DFT results

Formula, Symmetry, Case, expt., Functional, Remark, Electron affinity [eV]
CdHg2Se3, P3m1, "(11-20) surface, 8.7 Å film", -, PBE, -, 4.57
PbV2O6, "C2/m, #12", "ultrathin sheet, 2 layers", -, rev-vdW-DF2, -, 5.80
α-PbO, P4/nmm, "sheet, 2 layers", -, LDA, -, 2.87
β-LiAsSe2, -, "(010) face, 13.5 Å film", -, PBE0@PBE, -, 4.09
ScAgS2, "R3m, #160", "(11-20) face, 7.4 Å film", -, PBEsol, -, 4.03
Hf3Se5Te, -, ultrathin sheet, -, PBE0@PBE, -, 4.21
wurtzite LiI, -, "(10-10) face, 4.0 Å film", LiI (Fm-3m): electron affinity = 1.4 eV, TPSS, -, 1.61
SnO2, "P3_221, #154", "(0001) face, 8.3 Å film", SnO2 (P42/mnm): electron affinity = 4.9 eV, HSE06@PBE, -, 5.37
GaS, "R-3m, #166", "ultrathin sheet, 3 layers", -, HSE06@PBE, -, 3.64
β-PtI2, P21/c, "(001) surface, 13.4 Å film", -, HSE06@PBE, -, 5.16
Mg3Zn2O5, Immm, "(010) surface, 4.3 Å film", -, PBE+D3(BJ), -, 2.95
ordered Hf0.8Zr0.2S2, "C2/m, #12", "ultrathin sheet, 1 layer", -, LDA, -, 5.42
wurtzite GeC, P63mc, "(10-10) surface, 14.1 Å film, hydrogen-capped", -, HSE06@PBE, -, 1.45
Cs2TiPCl, "P-6m2, #187", "(11-20) face, 4.3 Å film", -, r2SCAN, -, 1.92
InN, -, "(11-20) face, 10.7 Å film", InN (P63mc): electron affinity = 5.8 eV, PBEsol+D3, -, 4.91
InGaPSb, R3m, "(11-20) surface, 6.4 Å film", -, LDA, -, 4.87
InAlAsBi, "R3m, #160", "(11-20) face, 6.7 Å film", -, RPBE, -, 4.15
GeSb2Se4, "R3m, #160", "ultrathin sheet, 1 layer", -, LDA, doubtful, 5.88
Al3PAs2, "P3m1, #156", "(11-20) face, 7.9 Å film", -, HSEsol, -, 4.08
monoclinic HfO2, "P2_1/c, #14", "(010) face, 7.8 Å film", HfO2 (phase not stated): electron affinity = 2.5 eV, PBE, -, 1.91
KCu3S2, "C2/m, #12", "(100) face, 13.2 Å film", -, r2SCAN, -, 2.96
HfSeTe, -, "ultrathin sheet, under +4.8% of biaxial strain in its plane", -, WC, doubtful, 4.73
ordered Ga0.5Al0.5N, "P4/mmm, #123", "(110) face, 16.6 Å film", -, HSE06@PBE, -, 3.11
ordered AlP0.2As0.6Sb0.2, "R3m, #160", "(11-20) face, 8.2 Å film", -, LAK, -, 4.00
NiPtO4, P2/m, "sheet, 2 layers", -, r2SCAN+rVV10, -, 7.06
SnSSe, "P3m1, #156", "ultrathin sheet, 4 layers", -, LDA, doubtful, 5.72
vacancy-ordered double perovskite Cs2TeCl6, Fm-3m, "(111) surface, 6.0 Å film", -, PBEsol, -, 3.34
SnGeSSe, Pmc21, "sheet, 1 layer", -, LDA, doubtful, 4.18
wurtzite GaP, "P6_3mc, #186", "(11-20) face, 9.7 Å film", GaP (F-43m): electron affinity = 4 eV (300 K), MS2, -, 3.85
wurtzite AlP, P63mc, "(10-10) surface, 6.7 Å film", -, PBEsol, -, 4.03
ordered Sn0.5Si0.5O2, "Pmn2_1, #31", "(100) face, 4.4 Å film", -, LDA, -, 7.16
ordered Mg0.5Zn0.5O, "P3m1, #156", "(11-20) face, 4.9 Å film", -, HSE06@PBE, -, 3.27